r²SCAN+rVV10 gives the etch step (*N)2SiF2 + HF(g) + HF(g) → (*N)SiF3 + *NH + HF(g) (HF breaking the Si-N back bond, with a second HF as the proton's relay; once the site has reacted with 1 HF; the site also has a dative bond to *NH2) on β-Si3N4(0001) with 6.0 F and 6.0 NH per nm² (1.50 nm² cell) a vibrational zero-point correction to ΔE‡ with respect to the pre-reaction adsorption complex of -0.04 eV, a ZPE correction to the transition-state energy relative to the separated reactants of 0.11 eV and a zero-point energy correction to the co-adsorption energy of the two reactant molecules of 0.15 eV.
r²SCAN+rVV10 gives the ligand transfer F* + HBr → Br* + HF, which hands Br to the added Zr atom (originally bonded to 6 F) on β-ZrF4(100) + 1 ZrF4 unit (1.54 nm² supercell) a change in zero-point energy from the adsorbed state to the transition state of -0.05 eV, a zero-point energy correction to the transition-state energy, relative to the separated reactants of 0.01 eV, a zero-point correction to the adsorption energy before reaction of 0.06 eV and a ZPE(separated products) − ZPE(separated reactants) of 0.06 eV.
r²SCAN+rVV10 predicts that the reaction H2O(g) + CH3* → OH* + CH4(g) (exchange with a surface group; the molecule's H atom bonds to the surface group's C atom, and the rest of the molecule stays on the surface) at a surface In atom on otherwise clean (10-10)-oriented InN surface (H bonded to a neighbouring N, A = 1.61 nm² per cell) has a ΔE_ZPE of the intrinsic activation barrier (adsorbed state → TS) of -0.14 eV, a zero-point energy correction to the transition-state energy relative to the separated reactants of -0.04 eV, a zero-point energy correction to the adsorption energy before reaction of 0.09 eV and a ZPE contribution to the overall reaction energy, with reactants and products both at infinite separation of 0.03 eV.
r²SCAN+rVV10 predicts that the reaction O-H* + SbCl3 → O-SbCl2* + HCl (first ligand exchange) on hydroxylated α-Al2O3(0001), with 15.3 bridging OH per nm² (1.37 nm² cell) has a ΔE_ZPE of the intrinsic activation barrier (adsorbed state → TS) of -0.13 eV, a zero-point energy correction to the transition-state energy relative to the separated reactants of -0.12 eV, a zero-point energy correction to the adsorption energy before reaction of 0.02 eV and a ZPE contribution to the overall reaction energy, with reactants and products both at infinite separation of -0.15 eV.
r²SCAN+rVV10 predicts that the reaction SiH3CH3(g) → SiH2CH3* + H* (dissociative adsorption; SiH2CH3 goes to the C atom and H to the Si atom) at two bonded surface atoms (bare Si and bare C) on (11-20) surface of 4H-SiC with H adsorbed on the remaining sites (cell area 1.07 nm²) has a ΔZPE‡ relative to the adsorbed pre-reaction complex of 0.02 eV, a zero-point energy correction to the transition-state energy relative to the separated reactants of 0.05 eV, a zero-point energy correction to the adsorption energy before reaction of 0.03 eV and a zero-point correction to the reaction energy from the separated reactants to the product of 0.14 eV.
r²SCAN+rVV10 gives the reaction GeH4(g) + Cl* → GeH3* + HCl(g) (exchange with a surface group; the two bonds swap partners) at a surface Sn atom next to Ge on (2×1) phase of Cl-covered Ge(001) (2.56 nm² supercell) a ΔE_ZPE of the intrinsic activation barrier (adsorbed state → TS) of -0.09 eV, a zero-point energy correction to the transition-state energy relative to the separated reactants of -0.05 eV, a zero-point energy correction to the adsorption energy before reaction of 0.04 eV and a ZPE contribution to the overall reaction energy, with reactants and products both at infinite separation of -0.02 eV.
r²SCAN+rVV10 predicts that the etch step (*Si)2(*SiCl)Si• + PF5(g) → (*Si)2(*SiCl)SiF + PF4(g) (the dangling bond taking F from PF5) on (2×1) Si(100) with one chlorine atom chemisorbed on each atom of the surface dimers (cell area 1.18 nm²) has a vibrational zero-point correction to ΔE‡ with respect to the pre-reaction adsorption complex of -0.07 eV, a ZPE correction to the transition-state energy relative to the separated reactants of -0.06 eV, a ZPE correction to the reactant adsorption energy of 0 eV and a zero-point vibrational energy (ZPVE) correction to the reaction energy, with reactants and products at infinite separation of -0.06 eV.
r²SCAN+rVV10 gives the etch step CF3I(g) → CF3 (on 1 O) + I (on 3 In) (CF3I breaking its C-I bond) on clean bixbyite-type In2O3(111) (cell area 1.78 nm²) a vibrational zero-point correction to ΔE‡ with respect to the pre-reaction adsorption complex of -0.01 eV, a ZPE correction to the transition-state energy relative to the separated reactants of 0.00 eV, a ZPE correction to the reactant adsorption energy of 0.01 eV and a ZPE correction to the reaction energy (separated reactants → product) of 0.06 eV.